Calculated properties

Task: estimate the r2SCAN+rVV10 result for hexagonal intermetallic NbAu2 [P6/mmm].
Answer: cohesive energy 4.98 eV atom⁻¹